First-principles data

Calculations on interstitial Si in HfZrO4 (space group P-1) (an ordered alloy) with DD-RSH-CAM (remark: a lower state may be missing; this method missed its lab check) yield a (+2/+4) charge transition level above the VBM of 4.30 eV, a (+2/+4) charge transition level below the CBM of 2.22 eV, a (0/+2) charge transition level above the VBM of 5.12 eV and a (0/+2) charge transition level below the CBM of 1.39 eV. With rev-vdW-DF2, we obtain for Ag_W defect in a free-standing 2H-WSe2 monolayer (remark: such values missed their lab check) a (0/+1) charge transition level above the VBM of 0.17 eV, a (0/+1) charge transition level below the CBM of 1.43 eV, a vacuum-aligned ε(+1/0) of -5.14 eV, a (-1/0) charge transition level above the VBM of 1.01 eV, a (-1/0) charge transition level below the CBM of 0.59 eV and a vacuum-aligned ε(0/-1) of -4.30 eV.